Calculated properties

At the HSE06 level, an O-site vacancy in Si$_2$N$_2$O [#36] (ground-state configuration in each charge state) (remark: not checked against measurements) shows a relaxation volume (charge -1, Fermi level at the valence band top) of -5.7 Å³ and a relaxation volume (charge -1, Fermi level at the conduction band bottom) of -15.0 Å³. At the ωB97X-D3(BJ) level, gaseous YH(NHMe)2⁻ (doublet, anion of: hydridobis(methylamido)yttrium) shows a zero-point energy of 2.959 eV. At the harmonic transition-state theory on optB88-vdW//rev-vdW-DF2 level, the elementary step CH$_2$CHC(O)CHC* + O* → CHCHC(O)CHC* + OH* on Ru(0001) (remark: the same calculation in rev-vdW-DF2 missed its lab check on barriers) shows a log10 of the forward rate constant in s⁻¹ (200 °C, per site at unit coverages) of -4.3, a log10 of the forward rate constant in s⁻¹ (300 °C, per site at unit coverages) of -1.3, a log10 of the forward rate constant in s⁻¹ (400 °C, per site at unit coverages) of 0.9 and a log10 of the backward rate constant in s⁻¹ (300 °C, per site at unit coverages) of 3.3. According to r2SCAN on HSE06 geometries, the divacancy in Si-I (charge -1, spin 1/2, about Cs symmetry, nucleus: Si with 3 Si at 2.36 to 2.40 Å, 3.58 Å from the atom with the most spin, mean of 2 alike) (remark: the ground state is unsure; may not be the lowest state of this charge; may be spin-contaminated; not the lowest state that a search found) has a net spin on the atom (in its Voronoi cell) of 0.216 electrons. At the r2SCAN+rVV10//rev-vdW-DF2 level, scission of AlHI$_2$* into AlHI* and I* on γ-TiAl(110) terminated by Al (remark: this method puts whole depositions too far uphill; the slab's lower magnetic state isn't used) shows a reaction energy (each species adsorbed separately) of 0.25 eV. According to harmonic transition-state theory on r2SCAN+rVV10//rev-vdW-DF2, the reaction NbH2Cp2* → NbH2(Cp)* + (Cp)* on Si-terminated NbSi2(10-12) (remark: the same calculation in rev-vdW-DF2 missed its lab check on barriers; the surface itself rearranges; a much lower path may exist; the saddle is mainly another motion than the bond's breaking) has a log10 of the backward rate constant in s⁻¹ (300 °C, per site at unit coverages) of -12.5. According to r2SCAN, an O atom (bonded to 3 In and 1 Zn at 1.93 to 2.48 Å) in amorphous In-Zn oxide (In:Zn = 1:1) (defect-free, quenched sample 1) (remark: such values missed their lab check; a learned potential made the glass) has a quadrupole coupling C_Q of ¹⁷O of -2.05 MHz and a field-gradient asymmetry η of 0.44. At the PBE0-D3(BJ)/SMD//B3LYP-D4 level, Si–N bond cleavage by H$_3$PO$_4$ together with H$_3$O⁺ in the silicon nitride cluster model Si(NHSiH$_3$)$_2$F-NHSiH$_3$ in aqueous solution (1 M pre-complexed etchant, +3 explicit H2O, associative route, alternative to the lowest route found) (remark: this method missed its lab check; ωB97M-V's Si-N barriers are far below those from measured etch rates) shows a Gibbs energy barrier at 25 °C (largest rise from the reactants or any minimum reached first) of 34.6 kJ/mol. At the ωB97M-V//ωB97X-D3(BJ) level, the gas-phase dissociation IrCp(thf)⁺ → IrCp⁺ + THF (thf: tetrahydrofuran) (remark: not checked against measurements) shows a dissociation energy at 0 K of 2.31 eV. At the r2SCAN-D4//PBE0-D3(BJ) level, the gas-phase reaction Pb(OiPr)2 → PbH(OiPr) + Me2CO (remark: not checked against measurements) shows a reaction enthalpy at 298 K of 115.9 kJ/mol. According to optB88-vdW//rev-vdW-DF2, the reaction Ir(MeCp)(chd)* → Ir(cyclo[C(CH2)CHCHCHCH])(chd)* + H* on Ir(211) (chd: 1,3-cyclohexadiene) (remark: the same calculation in rev-vdW-DF2 missed its lab check) has an activation barrier from the adsorbed reactant of 1.57 eV and an energy of the transition state relative to the gas-phase reactant of -3.21 eV. According to LAK on r2SCAN geometries, an In atom (neighbours O at 2.04, 2.05, 2.20, 2.24 and 2.34 Å; nearest metal In at 3.21 Å; 2.52 Å from the defect) at an O vacancy (charge +2; the missing O was bonded to 2 In and 2 Zn; nearest metals Zn at 2.5 Å, Zn at 2.5 Å, In at 2.5 Å, In at 3.0 Å and Zn at 3.1 Å) in amorphous In-Ga-Zn oxide (In:Ga:Zn = 2:1:3) (remark: such values missed their lab check, which had only other elements; a learned potential made the glass) has a quadrupole coupling C_Q of ¹¹⁵In of -391 MHz and a field-gradient asymmetry η of 0.42. According to LC-ωPBE-D3(BJ)/SMD//B3LYP-D4, the aqueous cleavage of the Si-Cl bond of SiH(SiH3)2-Cl (a cluster model of silicon after a halogen's etch) by water (3 further explicit waters, in pure water, associative path) (remark: this method missed its lab check; rough, as its top isn't a saddle) has a Gibbs energy barrier at 25 °C (largest rise from the reactants or any minimum reached first) of 27.7 kJ/mol and a log10 of the Eyring rate per bond in s⁻¹ (25 °C, in pure water) of 7.9. At the r2SCAN on r2SCAN+rVV10 geometries level, a C atom (bonded to H and 2 C) of intact adsorbed acetylacetone (enol) on Mo(110) slab with a p(2×1) array of O adatoms in threefold-coordinated hollows (½ monolayer) (surface coverage 0.89 nm⁻²) (remark: at best metastable, as a reacted form is lower) shows a Bader charge of C (ground state) of 0.16 e, a Bader charge of C (with the core hole, counting its charge) of -1.25 e and an adsorbate's gain of Bader electrons with the core hole (which overstates the charge transfer) of 0.79. At the RPBE-D3//r2SCAN+rVV10 level, NF$_3$/m-HfO$_2$($\bar{1}$11) (clean surface) (coverage 0.76 per nm², reacted: split into NO (with O from the surface, unbound) and 3 × F (on Hf), 3 F-N bonds opened) (remark: not checked against measurements; other products may be lower) shows a reactive adsorption energy from the gas (negative if exothermic) of -5.64 eV. At the RPBE-D3//r2SCAN+rVV10 level, WF$_6$ on α-cristobalite SiO$_2$(101) with 4.9 Si-CH$_3$/nm² (molecular adsorbate, areal density 0.61 nm⁻²) (remark: not checked against measurements; at best metastable, as a reacted form is lower in r2SCAN+rVV10) shows an adsorption energy (negative if bound) of -0.29 eV. According to r2SCAN, an O atom (bonded to 1 Ga and 2 Zn; 2.53 Å from the defect) at an O vacancy (charge +2; the missing O was bonded to 1 In and 2 Ga; nearest metals Ga at 2.4 Å, Zn at 2.7 Å, Ga at 2.7 Å, In at 2.8 Å and Zn at 2.8 Å) in amorphous InGaZnO4 (cooled at 3 K/ps) (remark: such values missed their lab check; a learned potential made the glass) has a quadrupole coupling C_Q of ¹⁷O of 4.58 MHz and a field-gradient asymmetry η of 0.41. According to transition-state theory on optB88-vdW//r2SCAN+rVV10 (no better than guessing on published processes), the initial uptake of SiH3(NSi2H6) after the inhibitor (dimethylamino)trimethylsilane (100 Pa; a full layer wherever it stays) on pristine W(110) compared with an amorphous Si$_3$N$_4$ surface carrying 4.3 NH$_2$ and 4.3 NH groups per nm² (under 10 Pa of precursor) (remark: r2SCAN+rVV10 missed its lab check on sticking probabilities; first steps on ideal surfaces, not a film's selectivity; one patch of a glass that a learned potential made; the slab has a lower form; this approach missed its lab check on selectivity; uptake on Si3N4 may be too low; uptake on W(110) may be too high) has a log10 of the uptake rate on W(110) over that on Si3N4 (150 °C) of 8.4, a log10 of the uptake rate on W(110) over that on Si3N4 (250 °C) of 7.8 and a log10 of the uptake rate on W(110) over that on Si3N4 (350 °C) of 7.4. At the r2SCAN level, Cl occupying the oxygen site in a-In$_2$O$_3$ (charge +1, as a chloride ion, with Cl bonded to In at 2.38 Å, In at 2.45 Å, In at 2.81 Å, In at 2.82 Å) (remark: a learned potential made the glass) shows a highest harmonic wavenumber of the defect's atoms, with the host held of 392 cm-1 and a Bader charge of that Cl of -0.65 e. At the ωB97X-D3(BJ) level, gaseous InMe(O2CH)⁻ (singlet, anion of: (formato)(methyl)indium) shows a Hirshfeld charge on the In atom of 0.01 e, a Hirshfeld charge on the methyl ligand of -0.39 e and a Hirshfeld charge on the formato ligand of -0.62 e. According to r2SCAN+rVV10, co-substituted antipolar Pbca-ZrO$_2$ with Gd at a cation fraction of 6.25% and F at an anion fraction of 3.12% (fully relaxed Zr$_{30}$Gd$_2$O$_{62}$F$_2$ supercell, one special quasi-random structure) (remark: not checked against measurements) has a shortest edge of the pseudocubic cell of 5.055 Å, a middle edge of the pseudocubic cell of 5.114 Å and a longest edge of the pseudocubic cell of 5.281 Å. According to transition-state theory on optB88-vdW//r2SCAN+rVV10 (no better than guessing on published processes), the initial uptake of tricarbonyl(trimethylenemethane)ruthenium after the inhibitor (dimethylamino)trimethylsilane (100 Pa; a full layer wherever it stays) on bare Ru(0001) compared with β-Si$_3$N$_4$(0001) terminated by 6.0 OH and 6.0 NH groups per nm² (under 10 Pa of precursor) (remark: r2SCAN+rVV10 missed its lab check on sticking probabilities; first steps on ideal surfaces, not a film's selectivity; the limits are for a further step that takes 1 s or no time; the slab has a lower form; this approach missed its lab check on selectivity; uptake on Ru(0001) is rough; uptake on hydroxylated Si3N4 is rough) has a lower limit of log10 of the uptake rate on Ru(0001) over that on hydroxylated Si3N4 (150 °C) of 10.8, a lower limit of log10 of the uptake rate on Ru(0001) over that on hydroxylated Si3N4 (250 °C) of 8.6, a lower limit of log10 of the uptake rate on Ru(0001) over that on hydroxylated Si3N4 (350 °C) of 7.1, a upper limit of log10 of the uptake rate on Ru(0001) over that on hydroxylated Si3N4 (150 °C) of 19.2, a upper limit of log10 of the uptake rate on Ru(0001) over that on hydroxylated Si3N4 (250 °C) of 15.3 and a upper limit of log10 of the uptake rate on Ru(0001) over that on hydroxylated Si3N4 (350 °C) of 12.6. According to r2SCAN+rVV10 + harmonic transition-state theory on rescaled r2SCAN geometries and vibrations, S$_{\mathrm{i}}$ diffusion in CuAl$_2$ [#140] (∥ [001] (fastest axis), P_S$_2$ = 1 bar, hypothetical dilute solid solution with no compound formed) (remark: not checked against measurements; beyond the dilute limit, so only a formal value) has a log10 of the permeability in atoms/(m s) (100 °C) of 4.7. At the HSE06-D3(BJ)//r2SCAN+rVV10 level, the reaction NH2* + HexSH → C6H13S* + NH3 (HexSH = hexanethiol) on amorphous Si3N4 with 4.3 NH2 and 4.3 NH per nm² (1.16 nm² cell) (remark: not checked against measurements; its edge-sharing tetrahedra may be unusually reactive; one patch of a glass that a learned potential made; the slab has a lower form) shows a reaction energy (from the separated reactants to the separated products) of -0.55 eV.